{"formula": "triclinic Au₂Hg₂Sc₂TeS₅", "sg": "P1", "xc": "r2SCAN meta-GGA", "min. optical phonon freq. at Γ (imag. as negative) [1/cm]": 17.21}
{"formula": "monoclinic Ag₂ZnGeS₃Te", "sg": "Cm", "xc": "SevenNet-0 (machine-learned potential)", "mean atomic volume [Å³/atom]": 24.2}
{"formula": "hexagonal SrMgAl₄", "sg": "P6/mmm", "case": "uniaxially strained by +2% along [112̄0]", "xc": "r2SCAN meta-GGA", "unit cell dimension c [Å]": 7.304, "longest Sr–X distance (X = first-shell neighbor) [Å]": 3.652}
{"formula": "Li2NaInCl6", "sg": "R3", "case": "on the lattice of Li2AgInCl6", "xc": "r2SCAN meta-GGA", "remark": "without LO-TO splitting", "highest optical phonon frequency at Γ [1/cm]": 288}
{"formula": "tetragonal BaRu₂Sb₂", "sg": "I4/mmm", "xc": "r2SCAN meta-GGA", "calculated energy gap [eV]": 0.00}
{"formula": "tetragonal NaLiIn₂Te₄", "sg": "I4̄", "xc": "r2SCAN meta-GGA", "calculated lowest direct bandgap [eV]": 1.827}
{"formula": "cubic Fe₃Ge", "sg": "Pm3̄m", "case": "-3% [111] uniaxial strain, lateral dimensions fixed", "xc": "r2SCAN meta-GGA", "min. optical phonon freq. at Γ (imag. as negative) [1/cm]": 201.8}
{"formula": "tetragonal Ca₂Sc₂Si₂O", "sg": "I4/mmm", "xc": "SevenNet-l3i5 (machine-learned potential)", "formation energy from the elements [eV atom⁻¹]": -1.34}
{"formula": "RbO2Cl", "sg": "Cmcm", "xc": "r2SCAN meta-GGA", "mean atomic volume [Å³/atom]": 20.0}
{"formula": "Ta2NbN3", "sg": "P-62c", "xc": "r2SCAN meta-GGA", "near-Fermi-level density of states (DOS, window half-width ≈ 0.4 eV) [states/eV per atom]": 0.116, "highest phonon frequency at q = 0 for the cell used in the calculation [1/cm]": 685.4, "mixing enthalpy with respect to P6̄2m TaN and P6̄2m NbN [meV per atom]": 0.376}
{"formula": "rhombohedral MgPtO₃", "sg": "R3c", "xc": "HSE06 hybrid DFT", "mean atomic volume [Å³/atom]": 10.4}
{"formula": "rhombohedral CsLi₂ScBr₆", "sg": "R3̄", "xc": "PET-MAD-S 1.6 (machine-learned potential)", "formation energy from the elements [eV atom⁻¹]": -2.03}
{"formula": "monoclinic potassium dititanate", "sg": "C2/m", "xc": "r2SCAN+D3(BJ)", "remark": "without LO-TO splitting", "highest optical phonon frequency at Γ [1/cm]": 913}
{"formula": "NbVB4", "sg": "Pmmm", "case": "1 + 1 superlattice", "xc": "DFT (PBEsol)", "B0 [GPa]": 298}
{"formula": "tetragonal ScAu₃Al₂", "sg": "P4/mmm", "xc": "PET-MAD-S 1.6 (machine-learned potential)", "remark": "without LO-TO splitting", "highest optical phonon frequency at Γ [1/cm]": 248}
{"formula": "orthorhombic ordered CdS₀.₅Te₀.₅", "sg": "Pmn2₁", "case": "under 0.5 GPa pressure", "xc": "DD-PBE0", "calculated lowest direct bandgap [eV]": 1.290}